First-principles data

[LAK] H substituting for O in a stack of amorphous HfO2 sandwiched between TiN(001) electrodes, site in the amorphous HfO2 film with 3 Hf bonds, 8.3 Å from the electrode's outermost plane at interface 1, 8.6×10¹³ cm⁻² (remark: one site in one model; includes a wider rearrangement of the stack; not checked against measurements): formation energy at the electrode's Fermi level (against H2 molecules and O2 molecules) = 5.45 eV